Computed values

crystal  symmetry  system  method  remark  result
tetragonal CaLaPd5As2  P4/mmm, #123  neutral interstitial As, 36-site supercell, all Δμ = 0 relative to the elemental phases  HSE06  doubtful: it includes the strain energy of another functional's geometry  formation energy 2.09 eV
hexagonal SrMgCu2  P63/mmc, #194  neutral interstitial Cu, supercell of 32 atoms  PBEsol  -  density of states within about 0.4 eV of the Fermi level 0.464 states/eV per atom
1T-NbTe2  -  Ti at the Nb position, site fraction 1/9  rVV10  -  substitution energy -0.95 eV
tetragonal SrPd2InSi  P4/nmm, #129  -  HSE06  -  theoretical band gap 0.00 eV
Sn5Si3Ge2  Cm  -  r2SCAN  -  mean distance from Ge to its 4 nearest neighbours 2.544 Å; mean distance from Si to its 4 nearest neighbours 2.550 Å
orthorhombic BeHgS2  Pna21, #33  (100) surface, d_slab = 16.0 Å  HSE06  -  theoretical band gap 2.70 eV
orthorhombic NbW2CN2  Amm2, #38  -  r2SCAN  -  lattice constant a 2.846 Å; lattice constant b 2.917 Å; lattice constant c 15.16 Å
trigonal ScIn2N3  P-3m1, #164  -  PBEsol  -  elastic Debye temperature 561.5 K
C  Fd-3m  (111) surface, 8.2 Å film, hydrogen-capped  optB88-vdW  -  ionization energy 4.01 eV
trigonal MgLaNi2Si2  P-3m1, #164  (11-20) surface, d_slab = 8.2 Å  MS-B86bl  -  density of states within about 0.2 eV of the Fermi level 0.741 states/eV per atom
tetragonal Rb2SrSnTe4  I-42m, #121  (001) surface, d_slab = 11.9 Å  PBEsol+D3(BJ)  -  ionization energy 4.85 eV
rhombohedral SbSe2  R-3m, #166  free-standing 2D crystal, 4L  rVV10  -  theoretical band gap 0.00 eV